Simulation summary

compound, symmetry, case, theory, magnetic moment of Cr in the lowest-energy state [μ_B]
Al3Sc (scandium trialuminide), Pm-3m, "Cr diffusing by the vacancy mechanism, on Al's site, paired with a vacancy of Al", RPBE on r²SCAN geometries, 3.19